Simulation summary

Q: What does DFT (r2SCAN) give for orthorhombic Au3Ag2BiIn2 (#69) (remark: doubtful: it includes the strain energy of another functional's geometry)?
A: The mixing energy relative to Au3Ag3In2 and Au3Bi3In2 in the Pmmm structure is 35.16 meV atom⁻¹.

Q: What does DFT (r2SCAN) give for MgYSc4 (P4/mmm)?
A: The a is 3.393 Å and the unit-cell parameter c is 13.46 Å.

Task: estimate the DFT (r2SCAN) result for Pb substituting for Al (site 2 of 2) in MgZr12Al3 (P4/mmm) (1 in 6).
Answer: electronic DOS in a window of about ±0.4 eV centered on the Fermi energy 0.876 states/eV per atom

Task: estimate the r²SCAN+rVV10 result for rhombohedral W3Mo3Al2 (#155).
Answer: electronic DOS in a window of about ±0.4 eV centered on the Fermi energy 0.380 states/eV per atom